When gaseous ScMe3 (name: trimethylscandium) is calculated with ωB97M-V//ωB97X-D3(BJ) (remark: not checked against measurements), the vertical ionization energy is 8.94 eV, the adiabatic ionization energy is 8.17 eV, the vertical electron affinity is 0.35 eV, the adiabatic electron affinity is 0.53 eV and the anion vertical detachment energy is 0.65 eV.
When gaseous Rh(Me-amd)(C2H4) (name: (N,N'-dimethylacetamidinato)(ethylene)rhodium) is calculated with B2GP-PLYP-D3(BJ)//ωB97X-D3(BJ) (remark: not checked against measurements; an electronic state is unsure), the vertical ionization energy is 6.91 eV.
When gaseous GeEtCl2 (name: dichloro(ethyl)germanium) is calculated with PBE0-D3(BJ)//ωB97X-D3(BJ) (remark: not checked against measurements), the vertical ionization energy is 8.54 eV, the adiabatic ionization energy is 7.54 eV, the vertical electron affinity is 1.89 eV, the adiabatic electron affinity is 2.72 eV and the anion vertical detachment energy is 3.26 eV.
When gaseous AlMe(NH3) (name: ammine(methyl)aluminium) is calculated with B2GP-PLYP-D3(BJ)//ωB97X-D3(BJ) (remark: not checked against measurements), the vertical ionization energy is 6.47 eV and the adiabatic ionization energy is 6.17 eV.
When gaseous HfH(iPr)3 (name: hydridotriisopropylhafnium) is calculated with PBE0-D3(BJ)//ωB97X-D3(BJ) (remark: not checked against measurements), the vertical ionization energy is 8.01 eV and the adiabatic ionization energy (the cation is rearranged) is 7.19 eV.
When gaseous SiMe(SiH3) (name: methyl(silyl)silicon) is calculated with ωB97M-V//ωB97X-D3(BJ) (remark: not checked against measurements), the vertical ionization energy is 8.19 eV, the adiabatic ionization energy is 7.67 eV, the vertical electron affinity is 1.00 eV, the adiabatic electron affinity is 1.20 eV and the anion vertical detachment energy is 1.30 eV.
We ran PBE0-D3(BJ)//ωB97X-D3(BJ) on gaseous SiF3(OPh) (name: trifluoro(phenoxy)silane) (remark: not checked against measurements) and found that its vertical ionization energy is 9.06 eV and its adiabatic ionization energy is 8.67 eV.
We ran ωB97M-V//ωB97X-D3(BJ) on gaseous PMe2(OSiMe3) (name: dimethyl(trimethylsiloxy)phosphine) (remark: not checked against measurements) and found that its vertical ionization energy is 8.33 eV and its adiabatic ionization energy is 7.44 eV.
We ran PBE0-D3(BJ)//ωB97X-D3(BJ) on gaseous Hf(vinyl)4 (name: tetravinylhafnium) (remark: not checked against measurements) and found that its vertical ionization energy is 8.93 eV, its adiabatic ionization energy (the cation is rearranged) is 5.32 eV, its adiabatic electron affinity is 0.55 eV and its anion vertical detachment energy is 0.79 eV.
When gaseous TeO2Br (name: bromodioxotellurium) is calculated with r2SCAN-D4//ωB97X-D3(BJ) (remark: not checked against measurements), the vertical ionization energy is 10.60 eV, the adiabatic ionization energy (the cation is rearranged) is 9.61 eV, the vertical electron affinity is 3.82 eV, the adiabatic electron affinity is 4.19 eV and the anion vertical detachment energy is 4.31 eV.
We ran B2GP-PLYP-D3(BJ)//ωB97X-D3(BJ) on gaseous Ru(CO)(PH3) (name: carbonyl(phosphine)ruthenium) (remark: not checked against measurements; a ground state's spin is unsure) and found that its vertical ionization energy is 7.11 eV, its adiabatic ionization energy is 6.62 eV and its adiabatic electron affinity is 1.29 eV.
When gaseous BMe3 (name: trimethylborane) is calculated with PBE0-D3(BJ)//ωB97X-D3(BJ), the vertical ionization energy is 10.58 eV and the adiabatic ionization energy is 9.61 eV.
When gaseous SnF2I (name: difluoroiodotin) is calculated with B2GP-PLYP-D3(BJ)//ωB97X-D3(BJ) (remark: not checked against measurements), the vertical ionization energy is 9.67 eV, the adiabatic ionization energy is 8.93 eV and the adiabatic electron affinity is 4.03 eV.
When gaseous (SiH2O)3 (name: cyclotrisiloxane) is calculated with PBE0-D3(BJ)//ωB97X-D3(BJ), the vertical ionization energy is 10.20 eV and the adiabatic ionization energy is 10.24 eV.
We ran B2GP-PLYP-D3(BJ)//ωB97X-D3(BJ) on gaseous LuMe3 (name: trimethyllutetium) (remark: not checked against measurements) and found that its vertical ionization energy is 8.43 eV, its adiabatic ionization energy is 7.89 eV, its vertical electron affinity is 0.59 eV, its adiabatic electron affinity is 0.79 eV and its anion vertical detachment energy is 0.83 eV.
When gaseous V(OiPr)3 (name: triisopropoxovanadium) is calculated with B2GP-PLYP-D3(BJ)//ωB97X-D3(BJ) (remark: not checked against measurements), the vertical ionization energy is 6.66 eV, the adiabatic ionization energy is 5.89 eV, the vertical electron affinity is 0.01 eV and the adiabatic electron affinity is 0.78 eV.
When gaseous GaBr2 (name: gallium dibromide) is calculated with CCSD(T)//ωB97X-D3(BJ) (remark: not checked against measurements), the vertical ionization energy is 8.81 eV, the adiabatic ionization energy is 7.80 eV, the vertical electron affinity is 2.53 eV, the adiabatic electron affinity is 3.17 eV and the anion vertical detachment energy is 3.71 eV.
We ran CCSD(T)//ωB97X-D3(BJ) on gaseous InH3(OMe2) (name: (dimethyl ether)trihydridoindium) (remark: not checked against measurements) and found that its vertical ionization energy is 9.72 eV, its adiabatic electron affinity (the anion is in loosely held pieces) is 0.15 eV and its anion vertical detachment energy (the anion is in loosely held pieces) is 1.35 eV.
We ran CCSD(T)//ωB97X-D3(BJ) on gaseous InHBr (name: bromohydridoindium) (remark: not checked against measurements) and found that its vertical ionization energy is 8.19 eV, its adiabatic ionization energy is 7.26 eV, its vertical electron affinity is 1.79 eV, its adiabatic electron affinity is 2.29 eV and its anion vertical detachment energy is 2.59 eV.
When gaseous SiH2ClBr (name: bromochlorosilane) is calculated with ωB97M-V//ωB97X-D3(BJ), the vertical ionization energy is 11.01 eV and the adiabatic ionization energy is 10.66 eV.
When gaseous B(NMe2) (name: (dimethylamido)boron) is calculated with CCSD(T)//ωB97X-D3(BJ), the vertical ionization energy is 8.53 eV.
We ran r2SCAN-D4//ωB97X-D3(BJ) on gaseous Ru(C4H6) (name: (butadiene)ruthenium) (remark: not checked against measurements) and found that its vertical ionization energy is 6.36 eV, its adiabatic ionization energy is 6.30 eV, its vertical electron affinity is 0.43 eV, its adiabatic electron affinity is 0.47 eV and its anion vertical detachment energy is 0.45 eV.
When gaseous GeF(OH)3 (name: fluorotrihydroxygermane) is calculated with PBE0-D3(BJ)//ωB97X-D3(BJ) (remark: not checked against measurements), the vertical ionization energy is 11.90 eV, the adiabatic ionization energy is 11.16 eV, the adiabatic electron affinity is 0.38 eV and the anion vertical detachment energy is 2.62 eV.
We ran ωB97M-V//ωB97X-D3(BJ) on gaseous Pd(OAc) (name: (acetato)palladium) (remark: not checked against measurements; spin-contaminated; lacks the spin-orbit correction) and found that its vertical ionization energy is 9.15 eV.
When gaseous Zr(NMe2)(OH) (name: (dimethylamido)(hydroxo)zirconium) is calculated with PBE0-D3(BJ)//ωB97X-D3(BJ) (remark: not checked against measurements; a ground state's spin is unsure), the vertical ionization energy is 5.86 eV, the adiabatic ionization energy is 5.58 eV, the vertical electron affinity is 0.29 eV and the adiabatic electron affinity is 0.45 eV.
When gaseous TeCl (name: tellurium monochloride) is calculated with ωB97M-V//ωB97X-D3(BJ) (remark: not checked against measurements), the vertical ionization energy is 8.94 eV, the adiabatic ionization energy is 8.89 eV, the vertical electron affinity is 2.16 eV and the anion vertical detachment energy is 2.36 eV.
We ran CCSD(T)//ωB97X-D3(BJ) on gaseous GaCl(NH2)2 (name: diamidochlorogallium) and found that its vertical ionization energy is 9.73 eV.
We ran ωB97M-V//ωB97X-D3(BJ) on gaseous 1,2,4,5-C6H2F4 (name: 1,2,4,5-tetrafluorobenzene) and found that its vertical ionization energy is 9.49 eV and its adiabatic ionization energy is 9.13 eV.
We ran CCSD(T)//ωB97X-D3(BJ) on gaseous AlMe2(vinyl) (name: dimethyl(vinyl)aluminium) (remark: not checked against measurements) and found that its vertical ionization energy is 9.91 eV and its adiabatic ionization energy is 8.98 eV.
When gaseous Ni(CO)(CNMe) (name: carbonyl(methyl isocyanide)nickel) is calculated with ωB97M-V//ωB97X-D3(BJ) (remark: not checked against measurements; unsure, as CCSD(T) disagrees; the double hybrid and the other functionals disagree), the vertical ionization energy is 6.35 eV and the adiabatic ionization energy is 6.12 eV.
When gaseous NH2I (name: iodoamine) is calculated with r2SCAN-D4//ωB97X-D3(BJ) (remark: this method's mean absolute error is over its lab check's limit), the vertical ionization energy is 9.14 eV.
We ran ωB97M-V//ωB97X-D3(BJ) on gaseous WCl2 (name: tungsten dichloride) (remark: not checked against measurements; a ground state's spin is unsure) and found that its vertical ionization energy is 8.30 eV, its adiabatic ionization energy is 8.04 eV, its vertical electron affinity is 1.89 eV, its adiabatic electron affinity is 2.15 eV and its anion vertical detachment energy is 2.20 eV.